First-principles data

(010) ScAu8Ga2 surface in P-1, 9.8 Å film | MACE-MPA-0 (machine-learned potential) | surface energy 0.65 J/m2
(100) HfTiNiSi2 surface in I-4m2, 3.8 Å film | DFT-PBEsol | surface energy 1.77 J/m2
tetragonal scheelite BiVO4 in I41/a, (101) surface, 4.7 Å film | DFT-r2SCAN | surface energy 0.30 J/m2
(010) Y5CS5 surface in C2/m, 8.1 Å film | HISS (remark: doubtful: it includes the strain energy of another functional's geometry) | surface energy 0.66 J/m2
RuIn3 in P42/mnm, (100) surface, 7.0 Å film | vdW-DF3-opt2 (remark: doubtful: it includes the strain energy of another functional's geometry) | surface energy 1.46 J/m2
LaY2Sc2 in P4/mbm, (100) surface, 9.1 Å film | DFT-PBEsol | surface energy 1.00 J/m2
(11-20) Ag6Al surface in R-3, 3.8 Å film | DFT-HSE06 (remark: doubtful: it includes the strain energy of another functional's geometry) | surface energy 0.95 J/m2
(100) EuZn2Sn2 surface in P4/nmm, 6.8 Å film | HISS (remark: doubtful: it includes the strain energy of another functional's geometry) | surface energy 0.66 J/m2
(110) V5Cr4 surface in I4/mmm, 18.4 Å film | DFT-r2SCAN | surface energy 3.01 J/m2
(11-20) HfZrB4 surface in P6/mmm, 6.3 Å film | DFT-PBEsol | surface energy 3.86 J/m2
V3W3Cr2 in Immm, (010) surface, 10.7 Å film | DFT-PBEsol | surface energy 3.30 J/m2
(110) YPt2Ge surface in Pnma, 7.6 Å film | MACE-MPA-0 (machine-learned potential) | surface energy 1.12 J/m2